Simulation summary

- Al (Fm-3m, #225), decohesion at a (111) layer of bismuth atoms substituting for aluminum, 3.63 Bi atoms/nm² (1 per 4 primitive surface cells), charge-neutral supercell, cleaved between atomic layers 2.30 Å apart: RPBE on rescaled r²SCAN geometries (remark: the same calculation in r2SCAN missed its lab check; the guests' form in the crystal is probably only metastable) change in the relaxed work of separation per Bi atom (its segregation energy from the crystal to the new surface, negative if it embrittles) -1.99 eV, relative change in the relaxed work of separation (from the pure crystal's) -73.8 %